| crystal | space group | case | theory | remark | isotropic part of the zinc-67 hyperfine coupling [MHz] | b(⁶⁷Zn) (hyperfine convention A∥ = a + 2b) [MHz] |
|---|---|---|---|---|---|---|
| wurtzite ZnO | - | complex of a vacancy on the Zn sublattice and a N-on-O substitution, charge +1, spin 1, about C1 symmetry, nucleus: Zn with 3 O at 1.92 to 1.95 Å and 1 N at 2.14 Å, 2.14 Å from the atom with the most spin | PBEsol on HSE06 geometries | the isotropic part lacks core polarization | 23.7 | 3.55 |
| InGaZnO4 | P2/m | W on In's site next to a vacancy of Ga, Ga and Zn ordered in rows, charge +2, spin 1, on the In site with 6 O at a mean 2.19 Å, about C1 symmetry, nucleus: Zn with 4 O at 1.92 to 2.00 Å, 4.09 Å from the atom with the most spin | PBEsol on HSE06 geometries | the isotropic part lacks core polarization | -11.4 | 3.12 |